## TlRuTeO6 (space group P312)
DFT-r2SCAN results
maximum integrated spin magnetization within an atomic sphere: 1.50 μB

## HfTi2Fe3 (space group P4/mmm)
DFT-r2SCAN results
maximum integrated spin magnetization within an atomic sphere: 1.06 μB

## cesium zinc iron oxide Cs6ZnFeO5 (space group Cm)
r2SCAN+U+rVV10 results
maximum integrated spin magnetization within an atomic sphere: 3.23 μB

## lithium thallium ruthenium chloride LiTl2RuCl6 (space group P-3m1)
r2SCAN+rVV10 results
maximum integrated spin magnetization within an atomic sphere: 0.72 μB